Calculated properties

compound  symmetry  case  method  remark  density of states within about 0.4 eV of the Fermi level [states/eV per atom]
ordered NiGe0.5Si0.5  Pmm2, orthorhombic  neutral H(i), 32-atom cell  PW91  -  0.451
TaMoS2Se2  P3m1, trigonal  -  PBE  -  0.351
MoZrS4  P-6m2, hexagonal  neutral Zr(Mo), 24-atom cell  r2SCAN  doubtful: the average over energy may be far from the value at the Fermi level itself, and can even change the other way  0.290
IrPdSi2  Pmn21  -  PBE  -  0.199